Calculated properties

Q: What does rev-vdW-DF2 give for Mo((CH3)3CN)2(N(CH3)2)2 adsorbed on Mo(111) (remark: this method missed its lab check on binding energies; some starts fell apart, so it may be short-lived)?
A: The adsorption Gibbs free energy ΔG_ads(T, p) at T = 200 °C and p = 10 Pa, harmonic approximation is -2.86 eV, the adsorption Gibbs free energy ΔG_ads(T, p) at T = 300 °C and p = 10 Pa, harmonic approximation is -2.45 eV and the adsorption Gibbs free energy ΔG_ads(T, p) at T = 400 °C and p = 10 Pa, harmonic approximation is -2.04 eV.

Task: estimate the RPBE//rev-vdW-DF2 result for the cyclic adsorbate cyclo[CH2CH2CH2CHCH] on a Ru(10-11) slab (remark: the same calculation in rev-vdW-DF2 missed its lab check on binding energies).
Answer: adsorption Gibbs free energy ΔG_ads(T, p) at T = 200 °C and p = 10 Pa, harmonic approximation 0.78 eV, adsorption Gibbs free energy ΔG_ads(T, p) at T = 300 °C and p = 10 Pa, harmonic approximation 1.06 eV and adsorption Gibbs free energy ΔG_ads(T, p) at T = 400 °C and p = 10 Pa, harmonic approximation 1.33 eV